Simulation summary

With r²SCAN+rVV10, we obtain for double perovskite SnMgLa₂O₆ a mass density of 6.68 g/cc, a formation energy ΔEcp relative to the most competing phases of -22 meV atom⁻¹ and a crystal binding energy relative to isolated atoms of 6.23 eV/atom.
With r²SCAN, we obtain for AlGd₃O in Pm-3m a mass density of 7.82 g/cc, a formation energy ΔEcp relative to the most competing phases of 20 meV atom⁻¹, a crystal binding energy relative to isolated atoms of 5.13 eV/atom and an electronic DOS g(EF) of 0.36 per eV per atom.